Computed values

We ran HSEsol on tetragonal MgZrPd2 (space group P4/mmm, No. 123) and found that its computed band gap Eg is 0.00 eV. We ran GGA-PBEsol on a (010) slab of orthorhombic CaMg2Ir (space group Cmcm, No. 63) (10.2 Å thin film) and found that its specific surface energy is 0.69 J m⁻². We ran r²SCAN on monoclinic ordered AgSbSe2.5S0.5 (space group Cm, No. 8) and found that its ρ_calc is 5.395 g/cm3, its nearest-neighbor distance averaged over all atoms is 2.583 Å, its lattice constant a is 14.94 Å, its cell parameter along the b axis is 3.929 Å, its unit-cell parameter c is 9.971 Å and its conventional-cell β is 111.2 deg. When orthorhombic MnGaB (space group Cmmm, No. 65) is calculated with MACE-MPA-0 (machine-learned potential), the VRH shear modulus G is 84.80 GPa, the VRH Young's modulus is 216.0 GPa, the ν_VRH is 0.274, the speed of sound (longitudinal, polycrystalline) is 6.330 km/s, the transverse wave speed cT in a polycrystalline solid is 3.534 km/s and the Debye temperature from elastic constants is 526.0 K. When tetragonal Mg2TiAu3 (space group P4/mmm, No. 123) is calculated with OFR2, the magnetization M is 0.16 Bohr magnetons per atom. When trigonal YSiTe3 (space group P-31m, No. 162) is calculated with HISS, the computed min. direct gap is 2.013 eV and the directional harmonic mean hole mass ⟨1/mh*⟩⁻¹ is 0.344 m_0. We ran r2SCAN+D3(BJ)-ATM on a neutral native selenium interstitial (Se_i) in tetragonal ordered Hg0.5Zn0.5Se0.75Te0.25 (space group P-4m2, No. 115) (relative to the pure elements, supercell of 32 atoms) (remark: doubtful: it includes the strain energy of another functional's geometry) and found that its E_f is 1.10 eV. We ran MS0 on a neutral antimony vacancy (V_Sb) (3-fold site) in monoclinic Ba3Sc2Sb4 (space group C2/m, No. 12) (relative to the pure elements, supercell of 36 atoms) (remark: doubtful: it includes the strain energy of another functional's geometry) and found that its E_f is 3.34 eV. We ran LAK on rhombohedral Zr8C4N3O (space group R-3m, No. 166) and found that its average DOS within approximately ±0.4 eV of the Fermi level is 0.252 states/eV per atom. We ran r²SCAN on a (001) slab of tetragonal Y2ZrSb3 (space group I4/mmm, No. 139) (9.0 Å thin film) and found that its computed band gap Eg is 0.00 eV. When orthorhombic Na2FeBr4 (space group Cmmm, No. 65) is calculated with MACE-MPA-0 (machine-learned potential), the VRH shear modulus G is 9.12 GPa, the VRH Young's modulus is 23.32 GPa and the ν_VRH is 0.278. When the (101) surface of W4Rh5Zn (space group P4/mmm) (8.2 Å film) is calculated with GGA-PBEsol, the WF is 4.39 eV.